HSE06 gives RbKNaBi [P6$_3$mc] a calculated bandgap of 0.37 eV.
PBEsol predicts that LaAlSiO [P6$_3$mc] has a volume per atom of 19.3 Å³/atom.
PBEsol+DMFT predicts that CoNiV2As4 [P-3m1] has a largest long-lived d-shell local moment in the paramagnetic state of 0.233 μB, an instantaneous d-shell moment (maximum over sites) of 1.892 μB and a mass enhancement m*/m of 1.286.
HSE06 gives Sn4Ge4SeSTe6 [P-1, no. 2] a calculated bandgap of 0.43 eV.
LDA predicts that TiSiO$_4$ [Pmmm] (-3% (001) biaxial strain) has a calculated bandgap of 1.20 eV.
OFR2 predicts that Sr$_2$Ca$_2$Bi$_2$Se [I4/mmm] (remark: doubtful: it includes the strain energy of another functional's geometry) has a ΔE$_f$ of -1.25 eV per atom.
PBEsol gives Ir$_7$Fe$_2$ [P-31m] (remark: not the ground state) a near-Fermi-level density of states (DOS, window half-width ≈ 0.2 eV) of 1.050 states/eV per atom, a spin polarization near E$_F$ of 5.90 % and a highest spin magnetic moment among all atomic sites of 2.173 μB.
PBEsol gives ScV2 [P6/mmm] a calculated density of 5.119 g/cm³, an avg. NN distance r$_{NN}$ of 2.638 Å, a length of lattice vector a of 4.456 Å, a c lattice constant of 2.770 Å and a mean Sc-site bond distance (CN = 14) of 2.900 Å.
PBEsol predicts that Pb$_6$S$_5$Se [C2/m] ([100] axis strained uniaxially by -0.8%) has a strain energy of 0.337 meV atom⁻¹ and an axial stress under uniaxial loading (tensile positive) of -0.492 GPa.
OFR2 predicts that MoReIrGe [F-43m] has a near-Fermi-level density of states (DOS, window half-width ≈ 0.2 eV) of 1.059 states/eV per atom and an average Fermi velocity of 2.768 10⁵ m/s.
r²SCAN gives Hf4Co2NiPt [Pmm2] a ΔE$_f$ of -0.58 eV per atom.
PBEsol predicts that YNi$_4$Ga$_2$Al [R-3m] has a ΔE$_f$ of -0.53 eV per atom.
r²SCAN gives V7Ge [I4/mmm] a volume per atom of 13.4 Å³/atom.
PBEsol predicts that V$_2$TaIr$_9$ [P4/mmm] has a ΔE$_f$ of -0.55 eV per atom.
vdW-DF-cx predicts that CrInAl2 [I4/mmm] has a near-Fermi-level density of states (DOS, window half-width ≈ 0.4 eV) of 0.397 states/eV per atom and a highest spin magnetic moment among all atomic sites of 2.069 μB.
PBEsol gives BeMg$_3$Se$_2$Te$_2$ [Pmm2] a m$_e$* of 0.20 m0.